RPBE ΔSCF on r2SCAN+rVV10 geometries predicts that a Cl atom (bonded to W, and to Al and Ru of the surface) of intact adsorbed WOCl4 on bare RuAl(110) (coverage 1.00 per nm²) (remark: not checked against measurements; at best metastable, as a reacted form is lower) has a Cl 2p3/2 BE shift (after adding the work function of the surface without adsorbates, reference: Cl attached to W in WOCl4 vapor) of -2.74 eV.

HSE06 on r2SCAN geometries predicts that an In atom (bonded to 5 O; 3.73 Å from the defect) at an O vacancy holding one H (charge +1; as H on metal; the missing O was bonded to 1 In, 1 Ga and 2 Zn; nearest metals Zn at 1.8 Å, Zn at 2.1 Å, In at 2.5 Å, Ga at 2.9 Å and Zn at 3.4 Å) in amorphous phase of In-Ga-Zn-O with 4:2:3 cation stoichiometry (remark: such values missed their lab check, which had only other elements; a learned potential made the glass) has a quadrupole coupling constant C_Q of ¹¹⁵In of 217 MHz.

r2SCAN+rVV10 gives an isolated Al atom on a single WSe2 layer (no chemical reaction with the support) (remark: this method missed its lab check; the program warned about an electronic state) an energy released on adsorbing a free atom from vacuum (positive if exothermic) of 1.00 eV.

r2SCAN+rVV10 predicts that the reaction Si-O + H2 → Si-H + H-O of one molecule with one Si-O bond in vitreous Si2N2O (at one 1.68 Å bond picked for a low product, with the attacked Si bonded to 3 O and 1 N, and the leaving O to 2 Si at an angle of 89° to the bond, in the product) (remark: a learned potential made the glass; other bonds change too) has an internuclear distance r between the attacked silicon and the leaving oxygen of 3.62 Å, an interatomic distance from the attacked Si center to the attacking H of the reacting molecule of 1.46 Å, an attacking hydrogen–transferred hydrogen separation of 4.36 Å and an O(leaving)–H(transferred) distance of 0.97 Å.

HSE06 (partly with r2SCAN force constants) + T-matrix and Boltzmann transport predicts that platinum on the aluminum site in AlN (defect charge -3, with off-site relaxation of Pt, no phonon scattering by electrons or holes, mean over crystal directions) (remark: the same calculation in r2SCAN missed its lab check on dopants that give free carriers; the defect's scattering is probably a little low; rough, as it's largely extrapolated to long waves) has a κ_lat(300 K) at a defect concentration of 1×10²¹ cm⁻³ of 18.1 W/mK.

LAK on r2SCAN geometries predicts that an O vacancy (charge +1; the missing O was bonded to 2 In and 2 Zn; nearest metals Zn at 1.7 Å, In at 2.3 Å, In at 2.8 Å, Zn at 3.1 Å and Ga at 3.1 Å) in amorphous phase of In-Ga-Zn-O with 1:1:2 cation stoichiometry (remark: not checked against measurements; a learned potential made the glass; it may ionize in a larger cell; this form is never the stable one in HSE06) has a standard deviation of the full EPR spectrum due to In, Ga and H hyperfine splittings of 253.1 mT, an rms width of the whole ESR spectrum from In, Ga and H hyperfine coupling with the dominant nucleus omitted of 18.8 mT and a spin PR (fraction of the ~160-atom supercell) of 0.067.

HSE06+D3(BJ)//r2SCAN+rVV10 gives an isolated Pt atom on bare Si(100) with tilted surface dimers in p(2×2) order (any adsorbate–surface reaction included) (remark: the same calculation in r2SCAN+rVV10 missed its lab check; an atom lies within the surface; it reacts with the surface, and a lower structure may well be missing; the program warned about an electronic state) an energy released on adsorbing a free atom from vacuum (positive if exothermic) of 5.19 eV.

optB88-vdW//rev-vdW-DF2 gives the reaction CHC* → CH* + C* on Ru/Si-terminated CsCl-type RuSi(110) (remark: the same calculation in rev-vdW-DF2 missed its lab check; a much lower path may exist) a barrier height from the adsorbed reactant to the transition state of 1.51 eV.

r2SCAN + Boltzmann transport with a constant mean free path gives Li3Pd (Fm-3m) (structure optimized with r2SCAN) (remark: this method missed its lab check) an ordinary low-field Hall coefficient R_H at 295 K (negative for electrons) of 2.68 ×10⁻¹⁰ m³/C.

transition-state theory on optB88-vdW//r2SCAN+rVV10 gives the reaction O-H* + BuCCH → O-(BuCCH·H)* (BuCCH = 1-hexyne) on amorphous SiO2 with 4.1 OH per nm² (1.45 nm² cell, gas at 10 Pa) (remark: r2SCAN+rVV10 missed its lab check on sticking probabilities; one patch of a glass that a learned potential made; the slab has a lower form) an Arrhenius activation energy E_a with the adsorbed state as initial state, T = 250 °C of 1.30 eV, a log10 of the forward rate constant from the adsorbed state (s⁻¹) at 250 °C of -1.0, a lg(k_rev/s⁻¹), T = 250 °C of -5.8 and a log10 of the reaction probability at 250 °C of -8.3.

r2SCAN on r2SCAN+rVV10 geometries gives an S atom (in C2H5S; bonded to C, and to 2 Hf of the surface) of reacted EtSH (split into C2H5S (on Hf) and H (on O)) on clean monoclinic HfO2(001) slab (coverage = 0.95/nm2) (remark: the surface is metastable, as it has a lower form; other products may be lower) a ground-state q_Bader(S) of -0.65 e, a Bader charge of S with the core hole (hole charge included) of -0.39 e and an adsorbate's uptake of Bader electrons in response to core ionisation (overstates the charge transfer) of 0.33.

rev-vdW-DF2 gives the reaction tmeda* → CH3N(CH3)CH2CHN(CH3)CH3* + H* on Ni(111) (tmeda: tetramethylethylenediamine) (remark: this method missed its lab check) a barrier height from the adsorbed reactant to the transition state of 0.57 eV and a transition-state energy referenced to the vapor-phase reactant of -1.01 eV.

a collision-limit estimate on ωB97M-V//PBE0-D3(BJ) predicts that the gas-phase reaction Te(OiPr)2 → Te(OiPr) + OiPr (remark: not checked against measurements) has a log10 of an upper bound on the high-pressure rate constant in s⁻¹ at 200 °C of -6.1, a log10 of an upper bound on the high-pressure rate constant in s⁻¹ at 300 °C of -1.5 and a log10 of an upper bound on the high-pressure rate constant in s⁻¹ at 400 °C of 1.8.

r²SCAN gives C on Se's site in zinc-blende ZnSe (F-43m) a r_min(C–Zn), charge state q = 0 of 2.00 Å, a displacement of C from the lattice site in charge state 0 of 0.03 Å, a r_min(C–Zn), charge state q = -1 of 1.97 Å and a displacement of C from the lattice site in charge state -1 of 0.06 Å.

LAK on r2SCAN geometries predicts that a Ga atom (bonded to 6 O; to 5 O without the defect; 3.56 Å from the defect) at interstitial H (charge -1; as a hydroxyl; nearest metals Ga at 2.4 Å, Ga at 2.4 Å, Ga at 2.8 Å, Ga at 3.2 Å and Ga at 3.4 Å) in amorphous Ga2O3 (remark: such values missed their lab check; a learned potential made the glass; metals trap two of the electrons, and in HSE06 such forms are almost never as stable as charge +1; includes a lasting rearrangement of the glass) has a gallium-71 quadrupolar coupling C_Q of 6.8 MHz.

r²SCAN gives the Mn-H pair (Mn on Al's site and interstitial H) in Al (Fm-3m) (separated by 3.35 Å, 2 host atoms adjacent to both, 4 Al around H, 108-site supercell) a Mn site moment, m(Mn) of 3.22 Bohr magnetons and a H site moment, m(H) of 0.00 Bohr magnetons.

rev-vdW-DF2 gives H2(ads) on (Al,Ni)-terminated NiAl(110) with Cl preadsorbed at 8.5 nm⁻² (0.94 nm² surface supercell) (remark: this method missed its lab check on clean surfaces) an adsorption energy ΔE_ads (exothermic negative) of -0.05 eV and a coverage-induced change in adsorption energy from the clean surface (positive if weaker) of -0.01 eV.

RPBE//rev-vdW-DF2 gives the reaction CH3CH* + O* → CH2CH* + OH* on the Mo(321) surface (remark: not checked against measurements) a reaction energy with each species adsorbed separately of 0.07 eV.

transition-state theory on optB88-vdW//r2SCAN+rVV10 gives the reaction [C4H11O3Si]H* + HfCl4 → [C4H11O3Si]HfCl3* + HCl at a full inhibitor layer of butyltrihydroxysilane (bound by Si(nBu)(OH)3 → SiC4H11O3* + ½ H2; 5.4 per nm²) on bare W(110) (1.48 nm² cell, gas at 10 Pa) (remark: not checked against measurements; a product has no bond to the surface, and might desorb; from a constrained structure, not a true saddle; the separated products may be too high; with estimated vibrations) a log10 of net reaction events per site per second at 150 °C, disregarding competing reactions of -16.7, a log10 of net reaction events per site per second at 250 °C, disregarding competing reactions of -13.8 and a log10 of net reaction events per site per second at 350 °C, disregarding competing reactions of -11.7.

ωB97M-V//ωB97X-D3(BJ) gives gaseous VO(NH2) (name: amidooxovanadium) (remark: not checked against measurements; spin-contaminated) a vertical IP of 8.06 eV.

r²SCAN gives a Ga atom (bonded to 4 O; 2.98 Å from the defect) at an O vacancy holding two H (charge 0; as two H on metals; the missing O was bonded to 2 In and 1 Ga; nearest metals In at 1.8 Å, Ga at 1.8 Å, In at 2.3 Å, Ga at 3.1 Å and Ga at 3.2 Å) in amorphous phase of In-Ga-Zn-O with 1:3:2 cation stoichiometry (remark: such values missed their lab check; a learned potential made the glass) a gallium-71 quadrupolar coupling C_Q of 14.4 MHz and a quadrupolar asymmetry parameter η_Q of 0.87.

optB88-vdW//rev-vdW-DF2 gives an adlayer of PF3 on the Si termination of Mo3Si(110) (1.35 nm² surface supercell) (remark: not checked against measurements) a ΔE_ads per adsorbate (mean, 5.2 nm^-2, negative = exothermic) of -1.22 eV and a ΔE_ads per adsorbate (mean, 5.9 nm^-2, negative = exothermic) of -1.15 eV.

rev-vdW-DF2 gives the reaction NbH(Cp)* → Nb(Cp)* + H* on Si-terminated NbSi2(10-12) (remark: this method puts whole depositions too far uphill) a reaction energy with each species adsorbed separately of -0.06 eV.

RPBE//rev-vdW-DF2 gives NH2 adsorbed on Rh(111) precovered with 1.3 acac per nm² (1.57 nm² cell, acac: acetylacetonate) (remark: the same calculation in rev-vdW-DF2 missed its lab check on clean surfaces) a formation energy ΔE_f with respect to gaseous NH3 and H2 of 0.11 eV.